orthorhombic Ge5SiC (space group Imm2), In_Ge defect (site 7 of 10), 10% In substitution by r2SCAN (remark: doubtful) → electronic density of states near the Fermi level (within about 0.4 eV) 0.134 states/eV per atom
cubic TaCr2 (space group Fd-3m), Pt_Ta defect, 1 of 8 replaced by optB88-vdW → electronic density of states near the Fermi level (within about 0.4 eV) 1.043 states/eV per atom
orthorhombic Co4Hf2SiGe3 (space group Amm2) by PBEsol (remark: doubtful: it relaxed to a cell whose proportions differ from the given one's by over 8%) → electronic density of states near the Fermi level (within about 0.4 eV) 0.646 states/eV per atom, ΔH_mix relative to Co2HfSi2 (I4/mmm) and Co2HfGe2 (I4/mmm) 0.122 meV/atom
tetragonal TiNbMnRu (space group P4mm), vanadium atom occupying a Mn lattice site, 1 of 8 replaced by PBEsol → electronic density of states near the Fermi level (within about 0.4 eV) 0.507 states/eV per atom
rhombohedral TiZn6 (space group R-3m), Vac_Zn^{×} defect (next to 1 Ti and 10 Zn), simulation box of 28 atoms by r2SCAN → electronic density of states near the Fermi level (within about 0.4 eV) 0.406 states/eV per atom
Zr2Pd9Ge (space group P4/mmm) by r²SCAN+SOC → electronic density of states near the Fermi level (within about 0.4 eV) 0.211 states/eV per atom
hexagonal V5BGe3 (space group P6_3/mcm), Pb_Ge defect, 16.7% Pb substitution by PBEsol → electronic density of states near the Fermi level (within about 0.4 eV) 0.776 states/eV per atom
rhombohedral Sc4Ru2NiGa (space group R-3m) by vdW-DF3-opt1 → electronic density of states near the Fermi level (within about 0.4 eV) 0.568 states/eV per atom
CuO (space group P42/mmc), Pd substituting for Cu, 12.5% Pd by optB88-vdW → electronic density of states near the Fermi level (within about 0.4 eV) 0.541 states/eV per atom
monoclinic Ag3PdZn2Si4 (space group C2) by PBEsol → electronic density of states near the Fermi level (within about 0.4 eV) 0.305 states/eV per atom, VRH shear modulus G 30.59 GPa, polycrystalline Young's modulus (Hill) 83.56 GPa, highest phonon frequency at q = 0 for the cell used in the calculation 430.3 cm^-1, VRH Poisson's ratio 0.366, vL (polycrystal) 4.685 km/s
monoclinic Ni2Al9 (space group P2_1/c), Al_Ni^{×} defect, simulation box of 44 atoms by SG4 → electronic density of states near the Fermi level (within about 0.4 eV) 0.347 states/eV per atom
tetragonal Ca2MnIr4P3 (space group P-4m2), Cu_Ir defect (site 2 of 3), 12.5% Cu substitution by PBEsol (remark: not the ground state) → electronic density of states near the Fermi level (within about 0.4 eV) 0.503 states/eV per atom, electron spin polarization in an energy window around EF -1.75 %, total spin moment ms of the cell 2.653 μ_B, highest spin moment of any atom 1.540 μ_B
Sr2NbO4 (space group I4/mmm), neutral Ar interstitial, 35-atom cell by r2SCAN → electronic density of states near the Fermi level (within about 0.4 eV) 0.349 states/eV per atom
B20 PtAl, Mn_Pt defect, 12.5% Mn substitution by HSEsol → electronic density of states near the Fermi level (within about 0.4 eV) 0.165 states/eV per atom, electron spin polarization in an energy window around EF -29.87 %, total spin moment ms of the cell 4.02 μ_B, highest spin moment of any atom 4.161 μ_B
tetragonal Gd2Au2Sn (space group P4/mbm), Bi_Sn defect, 1 of 6 replaced by PBEsol → electronic density of states near the Fermi level (within about 0.4 eV) 1.055 states/eV per atom, electron spin polarization in an energy window around EF -53.58 %, total spin moment ms of the cell 84.79 μ_B, highest spin moment of any atom 6.964 μ_B
cubic Laves phase YbIr2 by PBEsol → electronic density of states near the Fermi level (within about 0.4 eV) 0.872 states/eV per atom